Within r2SCAN, the lanthanum nickel gallium sulfide La3NiGaS7 in P6_3 is found to have an electron density-of-states effective mass of 6.0 m0, an effective conduction band density of states (300 K) of 3.7e+20 cm⁻³, a spacing of the two lowest conduction bands in the spin channel of the CBM of 0.01 eV, an effective hole mass of 4.1 m0, a DOS effective mass m*_DOS (holes) of 9.6 m0 and a valence band effective density of states N_v at 300 K of 7.4e+20 cm⁻³.
Rb2AsHCl6 in Cm was studied in r²SCAN+rVV10, where its electron density-of-states effective mass equals 1.9 m0, its effective conduction band density of states (300 K) equals 6.8e+19 cm⁻³, its energy separation to the next conduction band equals 0.54 eV, its effective hole mass equals 2.3 m0, its DOS effective mass m*_DOS (holes) equals 3.6 m0 and its valence band effective density of states N_v at 300 K equals 1.7e+20 cm⁻³.
Li2CrF6 in P21/c was studied in r²SCAN+U, where its electron density-of-states effective mass equals 14 m0, its effective conduction band density of states (300 K) equals 1.4e+21 cm⁻³, its spacing of the two lowest conduction bands in the spin channel of the CBM equals 0.00 eV, its E_CBM(opposite spin) − E_CBM equals 1.52 eV, its effective hole mass equals 16 m0 and its DOS effective mass m*_DOS (holes) equals 11 m0.
Within r2SCAN, the strontium ytterbium fluoride SrYbF5 in C2/c is found to have an electron density-of-states effective mass of 40 m0, an effective conduction band density of states (300 K) of 6.4e+21 cm⁻³, a spacing of the two lowest conduction bands in the spin channel of the CBM of 0.00 eV, a DOS effective mass m*_DOS (holes) of 31 m0, a valence band effective density of states N_v at 300 K of 4.4e+21 cm⁻³ and an energy offset ΔE to the next same-spin valence band of 0.00 eV.